rocksalt yttrium bismuthide
functional: DFT (r2SCAN)
DOS within ~0.2 eV of E_F: 0.116 states/eV per atom